DFT results

NiCo2W (No. 123) / hybrid DFT (HSE06) (remark: doubtful: it includes the strain energy of another functional's geometry) / E_f 0.45 eV atom⁻¹
Ga4InN2As3 (No. 44) / DFT (r2SCAN) / E_f -0.25 eV atom⁻¹
CdIn2Se4 (P-42m) / PBEsol+D3(BJ) / E_f -0.48 eV atom⁻¹
Pd5CrTe (No. 123) / MACE-MPA-0 (machine-learned potential) / E_f -0.15 eV atom⁻¹
AlAsSSe3 (No. 1) / PBEsol+D3(BJ) (remark: doubtful: it includes the strain energy of another functional's geometry) / E_f -0.24 eV atom⁻¹
VTa7C4 (No. 6) / SCAN (remark: doubtful: it includes the strain energy of another functional's geometry) / E_f -0.60 eV atom⁻¹
Cu5SnSi (P4/mmm) / DFT (PBEsol) / E_f -0.01 eV atom⁻¹
ScCo2O6 (No. 162) / r2SCAN-L (remark: doubtful: it includes the strain energy of another functional's geometry) / E_f -1.75 eV atom⁻¹